Simulation summary

| Formula | Space group | Case | Method | Remark | Result |
|---|---|---|---|---|---|
| the reaction Ti(CH3CH(CH3)O)* → Ti(CH3C(CH3)O)* + H* on Al-terminated γ-TiAl(110) | - | - | rev-vdW-DF2 | this method puts whole depositions too far uphill | reaction energy (each species adsorbed separately) -0.02 eV |
| SiH2(NHtBu)2 adsorbed on bare rutile SnO2(110) | - | molecularly adsorbed at 0.58 per nm² | HSE06-D3//r2SCAN+rVV10 | not checked against measurements; depends on the slab's thickness; at best metastable, as a reacted form is lower in r2SCAN+rVV10 | adsorption energy (negative if bound) -2.71 eV |
| low-density a-InGaZnO4 model with ρ = 5.53 g·cm⁻³ | - | O atom (neighbours In at 2.08 Å (which has 4 O), In at 2.18 Å (5 O), In at 2.28 Å (6 O), In at 2.33 Å (5 O); 2.65 Å from the defect) at an O vacancy (charge +2; the missing O was bonded to 3 In and 1 Ga; nearest metals In at 1.7 Å, Ga at 2.5 Å, In at 2.5 Å, In at 2.6 Å and Zn at 3.0 Å) | LAK on r2SCAN geometries | such values missed their lab check; a learned potential made the glass; includes a lasting rearrangement of the glass | quadrupole coupling C_Q of ¹⁷O -2.56 MHz; field-gradient asymmetry η 0.58 |
| reaction HBr* + O* → OH* + Br* on Si-terminated hexagonal MoSi2(10-11) | - | - | RPBE//rev-vdW-DF2 | not checked against measurements; the surface itself rearranges | reaction energy (each species adsorbed separately) -0.98 eV |
| reaction CoCp(CO)2(g) + 1/2 H2(g) → Co(s) + CpH(g) + 2 CO(g) | - | - | optB88-vdW//rev-vdW-DF2 | this method missed its lab check, putting depositions too far uphill | electronic reaction energy 1.67 eV; reaction free energy with each gas at 1 bar (200 °C) 0.52 eV; reaction free energy with each gas at 1 bar (300 °C) 0.28 eV; reaction free energy with each gas at 1 bar (400 °C) 0.06 eV |
| Σ11(77-1)/(-5-57)[1-10] asymmetric tilt GB in fcc Cu | - | - | GGA-PBEsol | the same calculation in r2SCAN missed its lab check; a lower structure may exist; may depend on the cell's size | grain boundary energy 0.766 J/m² |
| gaseous Mn(allyl) | - | name: (allyl)manganese | PBE0-D3(BJ)//ωB97X-D3(BJ) | not checked against measurements | vertical ionization energy 6.93 eV; adiabatic ionization energy 6.71 eV; vertical electron affinity 0.48 eV; adiabatic electron affinity 0.57 eV; anion vertical detachment energy 0.93 eV |
| Al,Nb-codoped polar orthorhombic HfO2 (Pca2₁) with 6.25% Al and 6.25% Nb on the cation sites | - | fully relaxed, one Hf28Al2Nb2O64 SQS, uniform switching through the tetragonal P4_2/nmc structure | r2SCAN+rVV10 | not checked against measurements; the tetragonal structure is distorted | switching barrier 48.9 meV per formula unit; energy of the reversed state relative to the start, with the dopants left in place 3.4 meV per formula unit; spontaneous polarization (half the charge switched along c) 49.5 μC/cm² |
| N2O_ads on rhodium (111) | - | - | rev-vdW-DF2 | - | zero-point energy change on adsorption -0.01 eV; net Bader charge on the adsorbate -0.63 e; work function change on adsorption (one adsorbate per 1.01 nm²) 0.37 eV; highest harmonic wavenumber of the adsorbate 1455 cm-1 |
| lone Ru adatom on an Pt-doped Ru(0001) surface (1/4 of top-layer sites substituted) | - | - | transition-state theory on r2SCAN+rVV10 | not checked against measurements; the added element's arrangement is assumed | rate per path of hopping in the easiest direction (25 °C) 0.024 s⁻¹; rate per path of hopping in the easiest direction (100 °C) 18 s⁻¹; rate per path of hopping in the easiest direction (250 °C) 35000 s⁻¹; rate per path of hopping in the easiest direction (400 °C) 2.3e+06 s⁻¹ |
| W | No. 229 | slip by 1/2[1-11] on (110), εzz = −3% (z ∥ plane normal), enthalpy at the corresponding fixed σzz | r²SCAN | not checked against measurements | unstable stacking fault energy (relaxed only along the normal) 2246 mJ/m²; fraction of the slip at the energy's maximum (relaxed only along the normal) 0.5; greatest restoring stress (relaxed only along the normal) 27.29 GPa |
| zinc-blende AlP | No. 216 | point defect Si_Al, 1E20 defects/cc, defect charge +1, free-carrier scattering off | PBEsol (partly with r2SCAN force constants) + T-matrix and Boltzmann transport | the same calculation in r2SCAN missed its lab check on dopants that give free carriers; the defect's scattering is probably a little low | mean phonon-defect scattering rate (1 THz) 0.016 ns⁻¹; mean phonon-defect scattering rate (1.5 THz) 0.090 ns⁻¹; mean phonon-defect scattering rate (2 THz) 0.37 ns⁻¹; mean phonon-defect scattering rate (3 THz) 6.2 ns⁻¹; mean phonon-defect scattering rate (4 THz) 27 ns⁻¹; mean phonon-defect scattering rate (6 THz) 62 ns⁻¹ |
| amorphous SiO2 with 4.1×10¹⁴ OH/cm² | - | reaction C5H13O2Si* + H2O → C5H14O3Si + H* at a full inhibitor layer of trimethoxy(propyl)silane (bound by Si(nPr)(OMe)3 + H* → SiC5H13O2* + CH4O; 2.8 per nm²), 1.45 nm² periodic slab model | r2SCAN+rVV10 | one patch of a glass that a learned potential made; the slab has a lower form | Si-O distance at the transition state (a bond that the reaction forms) 1.77 Å; H-O distance at the transition state (a bond that the reaction forms) 1.35 Å; O-H distance at the transition state (a bond that the reaction breaks) 1.08 Å; Si-O distance at the transition state (a bond that the reaction breaks) 2.15 Å; lower bound on the transition state's imaginary frequency 445 cm-1; zero-point correction to the transition-state energy (relative to the separated reactants) 0.02 eV |
| gaseous Co(SiH3)(CO) | - | name: carbonyl(silyl)cobalt | ωB97M-V without VV10//ωB97X-D3(BJ) | - | dipole moment 4.13 D |
| 3C-SiC | F-43m | Hf on C's site, charge +2, Hf relaxed off the site, like an interstitial beside a vacancy, no free-carrier scattering, 1e20 defects/cm³ | HSE06 (partly with r2SCAN force constants) + T-matrix and Boltzmann transport | the same calculation in r2SCAN missed its lab check on dopants that give free carriers; the defect's scattering is probably a little low; may not be converged in the phonon mesh; from a small supercell, whose images affect the defect strongly | lattice thermal conductivity at 200 K 145 W/(m K); lattice thermal conductivity at 400 K 103 W/(m K); lattice thermal conductivity at 600 K 82.2 W/(m K) |
| F-43m 3C-SiC with As impurities filling 3.12% of the Si sites (N_As = 1.5×10²¹ cm⁻³) | - | periodically doped with neutral impurities, r2SCAN cell parameters from before doping, excluding SOC | r²SCAN | not checked against measurements | shift of the valence band edge on doping (aligned at the host's cores) -0.055 eV; spectral weight kept by the valence band edge 100 %; share of the valence band edge on As 0.6 %; shift of the conduction band edge on doping (aligned at the host's cores) -0.060 eV; spectral weight kept by the conduction band edge 100 %; share of the conduction band edge on As 3.8 % |
| O vacancy with added F near the amorphous Al2O3/amorphous SiO2 interface | - | 0.6 Å from interface 1 on the amorphous Al2O3 side | HSE | one site in one model; not checked against measurements | binding energy (positive if bound) relative to a free F atom (charge 0 before and after) 3.93 eV |
| a-InZnO (In:Zn = 1:5) | - | O atom (bonded to 4 Zn; 3.84 Å from the defect) at interstitial H (charge -1; as H on metal; nearest metals Zn at 1.6 Å, Zn at 1.9 Å, Zn at 2.4 Å, Zn at 2.4 Å and Zn at 2.9 Å) | LAK on r2SCAN geometries | such values missed their lab check; a learned potential made the glass; usually not the lowest form at this charge; the sign means little, as η is near 1 | quadrupole coupling C_Q of ¹⁷O 2.04 MHz |
| gas-phase reaction Al(CH3CH(CH2)CH3)2(CH3O) → Al(CH3O) + CH3CH(CH3)CH2CH2CH(CH3)CH3 | - | - | RPBE//PBE0-D3(BJ) | not checked against measurements | reaction enthalpy at 298 K 49.2 kJ/mol |
| clean Mo(110) | - | In atom (in CH3In; bonded to C, and to 4 Mo of the surface) of reacted InMe3 (split into CH3In (on Mo) and 2 × CH3 (on Mo)), coverage 0.89 × 10¹⁴ cm⁻² | RPBE ΔSCF on r2SCAN+rVV10 geometries | its lab check passed, but had no case like this; its calibration, in a metal, may not carry over; other products may be lower | core-level In 3d5/2 binding energy (from the Fermi level, calibrated to one measured line) 443.50 eV |
| GeP3 | No. 166 | cell and coordinates from the r²SCAN meta-GGA | r²SCAN | - | ballistic conductance per area (across the (0001) plane) 0.405 ×10¹⁵ S/m²; ballistic conductance per area (across the (10-10) plane) 0.293 ×10¹⁵ S/m²; ballistic conductance per area (across the (11-20) plane) 0.301 ×10¹⁵ S/m²; ballistic conductance per area (across the (10-11) plane) 0.326 ×10¹⁵ S/m² |
| CdZrO3 (ilmenite type) | - | at zero stress | HSE06 on r2SCAN+rVV10 geometries | not checked against measurements; the ilmenite-type cell's phonons weren't tested | energy relative to the perovskite phase -24.3 meV per formula unit |
| single Rh adatom on clean α-Al2O3(0001) | - | - | r2SCAN+rVV10 | this method missed its lab check on barriers | hopping diffusion barrier in the easiest direction 0.450 eV |
| AlBrI3* → AlBrI2* + I* on the Al-terminated Al3Ti(110) surface | - | - | RPBE//rev-vdW-DF2 | - | activation barrier from the adsorbed reactant 0.71 eV |
| tetragonal (P42/nmc) HfO2 doped with Y on 6.25% of the cation sites, with compensating vacancies on 1.56% and uncompensated vacancies on 1.56% of the O sites | - | fully relaxed Hf30Y2O62 supercell, one special quasi-random structure | HSE | not checked against measurements; the tetragonal cell is distorted, and is tetragonal only on average | shortest edge of the pseudocubic cell 5.085 Å; middle edge of the pseudocubic cell 5.100 Å; longest edge of the pseudocubic cell 5.170 Å |
| Br-terminated Si(100)-(2×1) (one Br per dimer atom) | - | one impact of a neutral 25 eV H atom, incident along the normal, on a line that passes 0.93 Å from Br 2.1 Å above the top and 0.70 Å from Si at the top, slab at 0 K, at the moment of the greatest force on the projectile | r2SCAN molecular dynamics | one trajectory, not a mean | force on the projectile 28.4 eV/Å; distance from the projectile to the nearest Br atom 1.03 Å; kinetic energy of the projectile 20.61 eV |
| isolated neutral Be–Ga atom pair | - | state: lowest found, energy reference: free atoms | scalar-relativistic CCSD(T) | not checked against measurements | interaction energy (1.4 Å apart) 6.113 eV; interaction energy (1.5 Å apart) 4.132 eV; interaction energy (1.6 Å apart) 2.768 eV; interaction energy (1.8 Å apart) 1.039 eV; interaction energy (2 Å apart) 0.059 eV; interaction energy (2.2 Å apart) -0.336 eV |
| Y2Ru3Ge5 | Ibam | r2SCAN structure, axes c < a < b | r2SCAN+SOC | - | mean Fermi velocity 3.59 ×10⁵ m/s |
| β-Ga2O3 | - | point defect As_O, O site with 3 Ga ligands, mean bond length 1.91 Å, net spin moment 1 μB when the charge is 0 and 0 μB when it is -1 | r²SCAN | one charge is never the lowest (negative U); such values missed their lab check | relaxation energy (charge 0, from the geometry of charge -1) 0.95 eV; Huang Rhys factor (charge 0, from the geometry of charge -1) 33; effective phonon energy (charge 0, along the 0/-1 configuration coordinate) 22 meV; relaxation energy (charge -1, from the geometry of charge 0) 1.01 eV; Huang Rhys factor (charge -1, from the geometry of charge 0) 32; effective phonon energy (charge -1, along the 0/-1 configuration coordinate) 25 meV |
| monoclinic ZrO2 | No. 14 | point defect S_O, 4e site, 3 Zr + 1 O neighbors, mean distance 2.21 Å | DD-RSH-CAM | an unsure finite-size correction | transition level above valence band (+6/+4) 2.19 eV; transition level below conduction band (+6/+4) 4.10 eV |
| bond scission in Co(CO)3(NO)* giving Co(CO)3* and NO* on the Si-terminated (111) facet of CoSi2 bearing 16.1 Si adatoms per nm² | - | periodic surface cell of 1.12 square nanometres | rev-vdW-DF2 | this method missed its lab check on clean surfaces' barriers | activation barrier from the adsorbed reactant 0.99 eV; reverse activation barrier from the separately adsorbed products 0.64 eV; energy of the transition state relative to the gas-phase reactant 0.22 eV |
| a-GaZnO (Ga:Zn = 1:5) | - | Zn atom (bonded to 4 O; to 5 O without the defect; 4.00 Å from the defect) at interstitial H (charge -1; as H on metal; nearest metals Zn at 1.6 Å, Zn at 1.7 Å, Zn at 3.2 Å, Zn at 3.2 Å and Zn at 3.2 Å) | LAK on r2SCAN geometries | such values missed their lab check; a learned potential made the glass; usually not the lowest form at this charge; the sign means little, as η is near 1 | quadrupole coupling C_Q of ⁶⁷Zn -41.8 MHz |